Simulation summary

With PBEsol (partly with r2SCAN force constants) + T-matrix, we obtain for interstitial O in wurtzite GaN (P63mc) (charge +1, 1 unpaired electron) (remark: not checked against measurements; the defect's scattering is probably a little low; a weak resonance can come from the cell's size; leaves out scattering by the defect's spin or reorientation; from a small supercell, whose images affect the defect strongly) a ν_res for phonon scattering of 3.4 THz.

Calculations on Mg_Hf-F_O in HfO4Zr (Pc) (polar orthorhombic, layer-by-layer Hf/Zr ordering on (001), defect charge -1, O site (nearest neighbors: 2 Hf at 2.04–2.13 Å, 1 Zr at 2.17 Å)) with r2SCAN meta-GGA yield a Bader charge on a single Hf atom at 3.0 Å from the defect centre of 2.66 e, an O Bader charge (mean of 3 atoms, 3.2 Å from defect centre) of -1.33 e, a Bader charge on a single O atom at 3.4 Å from the defect centre of -1.34 e, a Bader charge on a single Zr atom at 3.4 Å from the defect centre of 2.65 e, an O Bader charge (mean of 2 atoms, 3.5 Å from defect centre) of -1.34 e and a Bader charge on a single Hf atom at 3.8 Å from the defect centre of 2.65 e.

With DFT-LDA, we obtain for a B1-MgO/B1-BeO (111) superlattice (2 and 1 cation planes in turn, stress-free, space group Pc, pseudocubic axes a ≤ b ≤ c) (remark: the same calculation in r2SCAN+rVV10 missed its lab check; the rock-salt cell is probably only metastable; the rock-salt cell is far from its ideal form; functionals give different space groups) a soft-mode frequency along the a axis of 416 1/cm, a soft phonon frequency for polarization along b of 416 1/cm, a soft phonon frequency for polarization along c of 301 1/cm, a fraction of the a-axis ionic permittivity due to the soft mode of 0.21, a proportion of the ionic dielectric response along b arising from the soft phonon of 0.21 and a fractional soft-mode contribution to ε_ion along c of 0.11.

With r2SCAN-D4//ωB97X-D3(BJ), we obtain for an intermediate of the gas-phase silylation Ir(acac)(CO)2 + SiH2Cl2 → Ir(SiHCl2)(CO)2 + Hacac (singlet, whose only reacting bonds are the old Ir-O and the new Ir-Si; Hacac: acetylacetone (enol), acac: acetylacetonate) (remark: not checked against measurements) an enthalpy relative to the separated reactants at 298 K of -50.4 kJ mol⁻¹.

Calculations on IrMo3 (Pm-3n) (crystal structure from r2SCAN) with LAK + Boltzmann transport with a constant mean free path (remark: not checked against measurements; the lattice has imaginary phonons at 295 K in one or more functionals) yield a relative resistivity change in a transverse magnetic field (orbital effect, averaged over three axes, B times mean free path of 100 T nm) of 4.4 %, a relative resistivity change in a transverse magnetic field (orbital effect, averaged over three axes, B times mean free path of 1000 T nm) of 73 %, a longitudinal orbital magnetoresistance Δρ/ρ at Bℓ = 100 T nm, averaged over three axes of 2.0 % and a longitudinal orbital magnetoresistance Δρ/ρ at Bℓ = 1000 T nm, averaged over three axes of 21 %.

With r2SCAN+rVV10, we obtain for a Cl atom (in CH3Cl2Si; bonded to Si) of reacted SiMeCl3 (split into CH3Cl2Si (on Ir) and Cl (on Ir)) on uncovered (111) face of iridium (adsorbed at a surface density of 0.98 × 10¹⁴ per cm²) (remark: other products may be lower) a Cl-Si bond distance of 2.08 Å and a Δz above the uppermost heavy atom of the adsorbate-free surface of 3.3 Å.

With optB88-vdW//rev-vdW-DF2, we obtain for Al(CH3)2Cp adsorbed on Al-terminated θ-CuAl2(001) (remark: the same calculation in rev-vdW-DF2 missed its lab check) a formation energy (against Al(CH3)2Cp(g)) of -1.01 eV and a formation energy relative to Al(s), CH4(g) and H2(g) of 5.83 eV.

With ωB97M-V//ωB97X-D3(BJ), we obtain for electron-impact production of H⁺ from gaseous GaH with neutral Ga and 2 free electrons in the final state (remark: not checked against measurements) a thermodynamic energy threshold E_thr at 0 K of 16.25 eV.